DFT results

a-SiCN:H with 39 at.% H (modeled as Si$_{36}$N$_{22}$C$_{28}$H$_{54}$), one He atom, at one cell's bottleneck, centred 2.11 Å from the nearest atom of the undisturbed glass, closest contact He to H 2.24 Å / r2SCAN+rVV10 (remark: not checked against measurements; the glass is a bond-switching model) / gas permeation barrier, taken as the maximum insertion energy along the easiest path through the glass with respect to the free gas 0.05 eV / activation energy for diffusion, from the most stable site to the top of the easiest path through the glass 0.08 eV / zero-point energy correction to the permeation barrier 0.02 eV
amorphous phase of Zr$_{2}$Al$_{2}$O$_{7}$, one He atom, at one cell's bottleneck, in a ring of 2 Al, 2 Zr and 4 O atoms, centred 1.59 Å from the nearest atom of the undisturbed glass, closest contact He to Al 1.74 Å / r2SCAN on r2SCAN+rVV10 geometries (remark: not checked against measurements; a learned potential made the glass; bonds of the glass change) / gas permeation barrier, taken as the maximum insertion energy along the easiest path through the glass with respect to the free gas 2.09 eV / activation energy for diffusion, from the most stable site to the top of the easiest path through the glass 1.54 eV
a-SiOCN containing 11 at.% H (Si$_{40}$O$_{40}$N$_{18}$C$_{10}$H$_{14}$ cell), one Kr atom, at one cell's bottleneck, in a ring of 9 Si, 2 C, 4 N and 3 O atoms, centred 1.82 Å from the nearest atom of the undisturbed glass, closest contact Kr to H 2.44 Å / r2SCAN on r2SCAN+rVV10 geometries (remark: not checked against measurements; the glass is a bond-switching model) / gas permeation barrier, taken as the maximum insertion energy along the easiest path through the glass with respect to the free gas 2.03 eV / activation energy for diffusion, from the most stable site to the top of the easiest path through the glass 2.12 eV
amorphous SiN:H network in which H makes up 20% of the atoms (Si$_{44}$N$_{62}$H$_{26}$ cell), one triplet O2 molecule, at one cell's bottleneck, in a ring of 7 Si and 7 N atoms, centred 1.92 Å from the nearest atom of the undisturbed glass, closest contact O to H 2.18 Å / PBE0-D3(BJ) on r2SCAN+rVV10 geometries (remark: not checked against measurements; the glass is a bond-switching model; the search can miss sites where the gas takes an electron or reacts; for the intact gas, which may also react with the glass; the gas is partly an ion, which semilocal DFT favours) / gas permeation barrier, taken as the maximum insertion energy along the easiest path through the glass with respect to the free gas 2.44 eV / activation energy for diffusion, from the most stable site to the top of the easiest path through the glass 2.18 eV